Within DFT-r2SCAN, the (010) surface of YTa6C3S6 [C2/m] (ending in Ta2CS2 over YTa2CS2) is found to have an outward relaxation of surface C atoms relative to the slab center of -0.05 Å, an outward relaxation of surface Ta atoms relative to the slab center of -0.28 Å and an outward relaxation of surface S atoms relative to the slab center of 0.23 Å.

An Al-for-Mg substitution (Al_Mg) in AgMg2InS4 [I-42m, #121] was studied in r2SCAN with HSE06 band edges (remark: further charges may be stable), where its unpaired-electron count n_unp at a net charge of +1 equals 0.00 and its unpaired-electron count n_unp at a net charge of 0 equals 1.

Within PBE0, the Al-Ti pair (Al_Hf–Ti_Hf) in ordered Hf0.5Zr0.5O2 [Pc, #7] (ordered mixed crystal) (remark: Al_Hf–Ti_Hf can rearrange into a lower defect) is found to have a trap level Et − Ev (0/-) of 1.44 eV, a trap level Et − Ev (-/2-) of 4.31 eV and a trap level Et − Ev (2-/3-) of 5.61 eV.

Within r2SCAN with HSE06 band edges, Dy on Ca's site in Ca9CdO10 [C2/m] (site 4h at 0 0.3 0.5) (remark: further charges may be stable) is found to have an unpaired electron count excluding 4f shells at charge +1 of 0.00 and an unpaired electron count excluding 4f shells at charge 0 of 1.